First-principles data

r2SCAN predicts that Rh₄Sn₃As in Pm, No. 6 has a states at Fermi level with spin-orbit coupling of 0.48 per eV per atom.

r2SCAN predicts that Sc₃PdPt₂ in P4/mmm, No. 123 has a states at Fermi level with spin-orbit coupling of 0.58 per eV per atom.